With EAM (force field), we obtain for Ag3Al (Fm-3m, no. 225) a C11 of 83.58 GPa, a C12 of 91.62 GPa and a C44 of 47.27 GPa.